Simulation summary

At the r2SCAN+rVV10 level, tetrakis(dimethylamido)hafnium adsorbed on a full inhibitor layer of methanesulfonic acid (bound by MeSO3H → CH3SO3* + ½ H2; 5.7 per nm²) on bare Ru(0001) surface (1.57 nm² of surface per supercell) shows a closest H···H contact between the adsorbed molecule and the inhibitor layer of 2.20 Å, a height of the precursor's Hf relative to the undisturbed layer's topmost non-H atom of 3.8 Å and a total Bader charge of the adsorbed molecule of 0.01 e. At the HSE06 hybrid DFT level, Y on Mg's site in MgO (Fm-3m) (in its lowest form at each charge) (remark: not checked against measurements) shows an isotropic elastic dipole in charge state +1 with the Fermi level at the VBM (positive for lattice expansion) of 13.1 eV. According to scalar-relativistic Hartree-Fock, a two-atom system of uncharged P and Cd in free space (lowest state found, referenced to the free atoms) (remark: not checked against measurements) has an interatomic potential at 0.25 Å of 7762.8 eV, an interatomic potential at 0.3 Å of 5166.0 eV, an interatomic potential at 0.35 Å of 3593.1 eV, an interatomic potential at 0.4 Å of 2521.7 eV, an interatomic potential at 0.45 Å of 1811.9 eV and an interatomic potential at 0.5 Å of 1337.0 eV. At the RPBE on rescaled rev-vdW-DF2 geometries level, nitrogen in-diffusion at Rh(111) (1.8 N atoms/nm², from the lowest-energy site within 2.15 Å below the surface to the lowest-energy site at a depth of 2.15–4.3 Å) shows an E_a (overall, without ZPE) of 2.44 eV. At the HISS level, amorphous indium gallium zinc oxide (In:Ga:Zn = 1:1:4 in atomic ratio) with interstitial hydrogen (over 24 sampled electron-trap-capable sites, E_C − E_F = 0 eV) (remark: a learned potential made the glass) shows a fraction of sites where charge state +1 has the lowest formation energy of 88 % and a fraction of sites where charge state -1 has the lowest formation energy of 12 %. At the r2SCAN+rVV10 level, the reaction [C5H7O2]* + Ru(tmm)(CO)3 → [C5H7O2]Ru(tmm)(CO)2* + CO (Ru(tmm)(CO)3 = tricarbonyl(trimethylenemethane)ruthenium) at a full inhibitor layer of acetylacetone (enol) (bound by Hacac → C5H7O2* + ½ H2; 2.7 per nm²) on bare Co(0001) surface (1.47 nm² of surface per supercell) (remark: not checked against measurements; the separated products may be too high) shows an overall reaction energy, separated reactants to separated products of 1.45 eV. At the ωB97M-V//ωB97X-D3(BJ) level, the MoHF + H⁻ channel of DEA to gaseous MoH2F (remark: not checked against measurements) shows a 0 K thermochemical limit for the reaction of 1.82 eV. According to HSE06 hybrid DFT, interstitial H near the interface of orthorhombic Hf0.5Zr0.5O2(100) on amorphous SiO2 (4.1 Å into the orthorhombic Hf0.5Zr0.5O2 from interface 1, bonded to 1 O at charge +1, bonded to 1 Hf + 1 Zr at charge -1) (remark: one site in one model; a metastable level; the H stays a proton, with its electrons on the stack's own atoms; this method missed its lab check; includes rebonding) has a vertical level above valence band of orthorhombic Hf0.5Zr0.5O2 (charge -1 to 0) of 0.55 eV, an E_rel (q: -1 → 0, after the vertical transition) of 2.09 eV and a ΔQ (0/-1) of 8.0 amu^½ Å. At the DFT (PBEsol) level, the band of the skeletal bend at CH bonded to two C and Hf (the lower in wavenumber of 2 such; 2 modes per cell) at the reacting site after the step O-H* + Hf(MeCp)2Me(OMe) → O-Hf(MeCp)2(OMe)* + CH4 on α-cristobalite SiO2(101) slab bearing 4.9 single silanols (≡Si-OH) per square nanometer of surface (computational cell 1.6 nm² in area) (remark: not checked against measurements; the product may have lower forms) shows an IR band intensity per simulation cell (electric field along the surface normal) of 0.0 km/mol. At the r2SCAN meta-GGA level, an O atom (bonded to 2 In and 1 Ga; 2.52 Å from the defect) at interstitial H (charge -1; as H on metal; nearest metals In at 1.9 Å, In at 2.0 Å, Ga at 2.8 Å, Ga at 3.0 Å and In at 3.1 Å) in amorphous In-Ga-Zn oxide (In:Ga:Zn = 10:1:1) (remark: such values missed their lab check; a learned potential made the glass; usually not the lowest form at this charge) shows an oxygen-17 quadrupolar coupling C_Q of 4.97 MHz and a quadrupolar asymmetry parameter η_Q of 0.27. According to harmonic transition-state theory on r2SCAN+rVV10//rev-vdW-DF2, C2H5* → CH3* + CH2* on Pt(111) (remark: the same calculation in rev-vdW-DF2 missed its lab check on barriers) has a log10 of the forward rate constant in s⁻¹ at 200 °C of -3.7, a log10 of the forward rate constant in s⁻¹ at 300 °C of -0.8, a log10 of the forward rate constant in s⁻¹ at 400 °C of 1.3 and a log₁₀(k_−1/s⁻¹), reverse step, per site with θ = 1 for each reacting adsorbate, T = 300 °C of -0.5. According to ωB97M-V//ωB97X-D3(BJ), dissociative electron capture by gaseous MnBr(CO) to form the MnBr⁻ anion and neutral CO (remark: not checked against measurements) has a 0 K thermochemical limit for the reaction of -1.01 eV. According to HSE06 on r2SCAN+rVV10 geometries, a substrate-free HfO2 film 8 cation layers thick, cut parallel to the (-101) plane of the monoclinic P21/c crystal (each face with 3 O exchanged for NH per 35 Å²) (remark: this method missed its lab check; sensitive to the arrangement of H; the k-mesh can miss a band edge) has an ionization energy from the bulk VBM averaged over both surfaces of 6.08 eV. According to vdW-DF2, AsH3/Ir(111), clean surface (undissociated, 0.98 molecules/nm²) (remark: at best metastable, as a reacted form is lower in r2SCAN+rVV10) has a shortest bond length between an As atom of the adsorbate and an Ir atom of the surface of 2.47 Å. According to PBEsol on r2SCAN geometries, the neutral vanadium vacancy in VN (vanadium nitride) (P-6m2) (chemical-potential range limited by precipitation of the pure elements or by vacancies forming spontaneously, without other compounds as competing phases) (remark: not checked against measurements) has a formation energy in the V-rich limit of 4.79 eV and a formation energy in the N-rich limit of 2.03 eV. According to r2SCAN meta-GGA, an In atom (with a share of the trapped electrons; neighbours O at 2.05, 2.10 and 2.24 Å; nearest metal Ga at 2.62 Å; 2.09 Å from the defect) at an O vacancy holding one H (charge -1; as H on metal; the missing O was bonded to 2 In, 1 Ga and 1 Zn; nearest metals Ga at 2.1 Å, In at 2.1 Å, Zn at 2.4 Å, In at 2.5 Å and In at 3.6 Å) in amorphous In-Ga-Zn oxide (In:Ga:Zn = 3:2:1) (remark: not checked against measurements; a learned potential made the glass; metals trap two of the electrons, and in HSE06 such forms are almost never as stable as charge +1; includes a lasting rearrangement of the glass; without the cell's charged background, about 0.2 eV higher per unit of positive charge; with the core hole its sign may differ) has a ΔE_B(In 1s, initial state) with respect to the pristine-film In average of 0.35 eV and an In 1s BE shift (initial state only, same atom, defective minus pristine) of 0.24 eV. At the RPBE level, an isolated Mo adatom on Mo(110) with 0.25 ML of Mn substituted into the surface layer (remark: not checked against measurements; the added element's arrangement is assumed) shows a hopping diffusion barrier E_hop along the lowest-barrier direction of 0.698 eV and an E_a for exchange with a surface atom of 1.666 eV. According to r2SCAN+rVV10, the reaction AsH2* + H* → AsH* + H2(g) (elimination from an adsorbed fragment; the group's H leaves with the other site's H) at a threefold atom at the trench's edge and the dimer atom that it bears (Ga-AsH2 and As-H) on β2(2×4) GaAs (001) slab with an otherwise bare surface (slab model with a 2.55 nm² lateral cell) (remark: not checked against measurements) has a reaction energy to separated products at the most favorable site found of 0.69 eV. According to ωB97M-V/SMD//B3LYP-D4 with no outer waters, the complexation of aqueous WO2(OH)2(H2O)2 by C2H5NO2 to form WO2(C2H4NO2)(OH)(H2O) plus 2 H2O (ligand, in any protonation state: glycinate) (remark: not checked against measurements, and ωB97M-V/SMD's mean absolute error on binding constants is 8.1 log units) has a common logarithm of the reaction equilibrium constant at 25 °C of 4.3 and a standard Gibbs free energy of reaction at 25 °C of -24.3 kJ/mol. According to r2SCAN + Boltzmann transport with a constant mean free path, YRuB2 (Pnma) (geometry optimized at the r²SCAN level, axis convention b < a < c) (remark: not checked against measurements) has a transverse orbital magnetoresistance Δρ/ρ at Bλ = 100 T nm (averaged over three axes) of 2.1 %, a transverse orbital magnetoresistance Δρ/ρ at Bλ = 1000 T nm (averaged over three axes) of 65 %, a longitudinal orbital MR (three-axis average, field × mean free path = 100 T nm) of 1.1 % and a longitudinal orbital MR (three-axis average, field × mean free path = 1000 T nm) of 20 %. At the PBE0-D3(BJ)//ωB97X-D3(BJ) level, the gas-phase dissociative electron attachment e⁻ + HfF4(NMe3) → HfF3(NMe3)⁻ + F (remark: not checked against measurements) shows a 0 K thermochemical limit for the reaction of 6.49 eV. According to HSE06 hybrid DFT, a native germanium interstitial in α-germanium (total magnetic moment 0 μB for q = +2 and 1 μB for q = +1) (remark: one charge is never the lowest (negative U); one vibration describes it poorly; such values missed their lab check) has a Huang-Rhys parameter for charge state +2, from the relaxed geometry of charge state +1 of 62, an effective vibrational quantum ħΩ at charge +2 along the generalized coordinate Q between charge states +2 and +1 of 17 meV and an effective vibrational quantum ħΩ at charge +1 along the generalized coordinate Q between charge states +2 and +1 of 10 meV. According to r2SCAN on r2SCAN+rVV10 geometries, the reaction Zn-O + H2O → Zn-OH + H-O of one molecule with one Zn-O bond in amorphous Zn2SiO4 (at one 1.93 Å bond picked for a low transition state, with the attacked Zn bonded to 4 O, and the leaving O to 1 Si and 2 Zn at angles of 107° and 117° to the bond) (remark: the same calculation in r2SCAN+rVV10 missed its lab check on reaction energies; a learned potential made the glass; other bonds change too; the search is unsure in glasses with a metal; the attacked bond doesn't fully break) has an overall reaction energy from the free gas molecule and guest-free glass to the product (negative if downhill) of -0.78 eV. At the HSE06 on r2SCAN geometries level, an O atom (bonded to 2 In and 1 Ga at 1.83 to 2.10 Å) in amorphous indium gallium oxide with an atomic In:Ga ratio of 1:1 (quenched structure 4, no defects) (remark: such values missed their lab check; a learned potential made the glass) shows an oxygen-17 quadrupolar coupling C_Q of 5.17 MHz.